First-principles data

We ran r²SCAN on CaBe5P4 (R3m) and found that its bulk modulus is 87 GPa.
We ran r²SCAN on YSc(BO3)2 (R-3) and found that its net moment is 0.0 μB/atom.
When VBSeS3 (P-1) is calculated with r²SCAN+rVV10 (remark: the magnetic order is undecided), the largest atomic moment is 1.34 μB, the magnetisation is 0.16 T, the size of the spin polarisation at Fermi level is 69 % and the lead of parallel spins over the best other order is 0.0 meV per magnetic atom.
We ran HSE06+D3 on ZnGaCN3 (Cc) and found that its calculated least direct gap is 4.24 eV and its density is 5.09 g/cm³.